Simulation summary

[TeF6(OH)]- (solvent: water) (pentagonal bipyramidal, singlet) was studied in ωB97M-V/SMD//B3LYP-D4 with no outer waters, where its minimum tellurium–fluorine Wiberg bond index equals 0.45, its highest tellurium–fluorine Wiberg bond order equals 0.53 and its Wiberg bond index (WBI) between Te and the hydroxo ligand equals 0.70.